Computed values

- LaMn2GeSi (I4mm), +1.5% biaxial strain in the (001) plane: WC calculated bandgap energy 0.0 eV
- CoNiPd$_2$ (P$\bar{6}$m2): r2SCAN DOS near E$_F$ (about ±0.2 eV) 1.016 states/eV per atom, spin polarization near the Fermi level -74.19 %, largest on-site spin moment 2.108 μB
- Cs$_2$CuIrBr$_6$ (Fm$\bar{3}$m), in the Cs$_2$CuIrCl$_6$ lattice: HSE06 calculated bandgap energy 1.4 eV
- monoclinic silver carbonate, -1% [001] uniaxial strain: PBEsol (remark: doubtful: it relaxed to a cell whose proportions differ from the given one's by over 8%) calculated bandgap energy 0.5 eV; vs experimental value: unstrained Ag2CO3 (monoclinic, P21/m): band gap = 2.5 eV
- Nb$_3$WCo$_2$Si$_4$ (C2): r2SCAN mean atomic volume 14 Å³ per atom
- AgCu$_3$ (Pmmn): r2SCAN DOS near E$_F$ (about ±0.2 eV) 0.285 states/eV per atom
- LaLu3As4 (Cmmm): HSE06 calculated bandgap energy 0.0 eV
- AuInSe$_2$ (R$\bar{3}$m): MS2 (remark: doubtful: it includes the strain energy of another functional's geometry) formation energy from the elements -0.3 eV per atom
- MnTiSb2 (P-3m1), on the lattice of MnHfSb2: HSE06 speed of sound (shear waves, polycrystal) 2.397 km/s, Debye temperature derived from elastic moduli 273.1 K
- hexagonal cadmium telluride, biaxial ε$_∥$ = +0.8%, (10$\bar{1}$0) plane: PBEsol m$_e$* 0.06 m0; vs experimental value: unstrained CdTe (F-43m): electron mass = 0.11 m_e (density-of-states)
- SnSc$_6$Te$_{10}$ (R$\bar{3}$m): rVV10 formation energy from the elements -1.0 eV per atom
- CaTlO$_3$ (Pm$\bar{3}$m): PBEsol (remark: without LO-TO splitting) top zone-centre optical mode 683 1/cm
- anti-rutile dititanium nitride, biaxial ε$_∥$ = -1.2%, (100) plane: SG4 calculated bandgap energy 0.0 eV
- VB$_3$ (R$\bar{3}$m): r2SCAN length of lattice vector a 2.936 angstrom, c 24.98 angstrom, density 4.456 g/cc, avg. NN distance r$_{NN}$ 1.820 angstrom
- Mn$_2$Fe$_2$Co$_3$ (R3m): MEAM (force field) (remark: without LO-TO splitting) top zone-centre optical mode 376 1/cm
- lithium barium orthosilicate (I$\bar{4}$2m): TASK calculated bandgap energy 7.3 eV